First-principles data

CsYbCl3 in R-3m, Ba substituting for Cs, 1 in 7; GGA-PBEsol; calculated widest band gap in the vicinity of the Fermi level: 0.549 eV; calculated HOMO-LUMO gap: 0.000 eV